First-principles data

Within GGA-PBEsol, a neutral Co antisite on the Nb site (CoNb) in NbCo2Cu (Fm-3m) (32-atom simulation cell, with respect to the elemental phases) is found to have an energy of formation of 1.71 eV.
A neutral Al self-interstitial (Al_i) in Ti3AlC (Cmcm) (30-atom simulation cell, with respect to the elemental phases) was studied in MS-PBEl (remark: doubtful: it includes the strain energy of another functional's geometry), where its energy of formation equals 3.12 eV.
Within r²SCAN, a neutral C vacancy in Nb4GaC2P (P-6m2) (32-atom cell, from the pure elements) is found to have an energy of formation of 2.28 eV.
Within r2SCAN+D3(BJ), a neutral W antisite on the Nb site (WNb) in NbWS4 (P1) (36-atom simulation cell, with respect to the elemental phases) is found to have an energy of formation of 0.82 eV.